Computed values

HSE06 gives the (100) surface of SrS3 (Aea2) (13.5 Å film) a mean distance to the nearest neighbour of 2.297 Å, a distance between the film's outermost nuclei of 12.30 Å and a shortest distance between two atoms of 2.066 Å.
PBEsol predicts that the (10-10) surface of NaHoS2 (R-3m) (4.5 Å film) (remark: not the ground state) has a mean distance to the nearest neighbour of 2.613 Å, a distance between the film's outermost nuclei of 5.776 Å and a shortest distance between two atoms of 2.541 Å.
r²SCAN gives the (11-20) surface plane of rhombohedral Ba2RhNi (R3m) (d_slab = 4.2 Å) a mean distance to the nearest neighbour of 2.629 Å, a distance between the film's outermost nuclei of 2.842 Å and a shortest distance between two atoms of 2.339 Å.
r²SCAN gives the (10-10) surface plane of trigonal Hf2NbC3 (P-3m1) (d_slab = 5.6 Å) a mean distance to the nearest neighbour of 2.096 Å, a distance between the film's outermost nuclei of 4.280 Å and a shortest distance between two atoms of 2.031 Å.